LDA+U gives a neutral O monovacancy (v_{O}) (site 6 of 8) in titanium vanadium oxide (Ti3VO8) in Pm, No. 6 (24-site supercell) a total magnetic moment per cell of 4 μB and a maximum local spin moment of 1.069 μB.
LDA predicts that the (1 1 0) facet of zinc-blende indium monobismuthide (t_film = 11.8 Å) has a surface energy per unit area of 0.41 J m-2.
GGA-PBE predicts that CuPt-ordered Ga2PAs in R3m, No. 160 has a formation energy of -0.38 eV/atom.
optB86b-vdW predicts that the (11-20) surface of PbCdSSe in R3m (4.1 Å film) has a VBM depth below vacuum of 5.24 eV.
GGA-PBE gives the (11-20) facet of ScAlCTe in R3m, No. 160 (t_film = 7.6 Å) (remark: doubtful: it includes the strain energy of another functional's geometry) a surface energy per unit area of 0.61 J m-2.
r2SCAN+D3(BJ)-ATM predicts that Ti3F6Br4Cl2 in C2/m, No. 12 (remark: doubtful) has a CBM effective mass of 1.50 m_0.
GGA-PBEsol gives Pt3PdSi4 in Pmc21 a calculated electronic band gap of 0.00 eV.
r²SCAN gives La substituting for Ac in AcN in P63mc (1 in 18) a DOS within ~0.4 eV of E_F of 0.043 states/eV per atom.
PBEsol+D3(BJ) gives a neutral Se-on-Sb antisite (Se_{Sb}) in Sb3AsSe3 in R3m, No. 160 (28-site supercell, all Δμ = 0 relative to the elemental phases) (remark: doubtful: it includes the strain energy of another functional's geometry) an E_form of 0.48 eV.
GGA-PBE gives the (001) surface of MnP-type IrSi in Pnma (9.4 Å film) (remark: doubtful: it includes the strain energy of another functional's geometry) a surface energy per unit area of 2.41 J m-2.
LDA predicts that As substituting for S in galena (PbS) in Fm-3m (1 in 16) (remark: doubtful: it includes the strain energy of another functional's geometry) has an energy of substitution of 1.41 eV.
GGA-PBEsol predicts that the (11-20) facet of caesium hexafluorobismuthate (CsBiF6) in R-3, No. 148 (t_film = 12.0 Å) has a VBM depth below vacuum of 9.56 eV.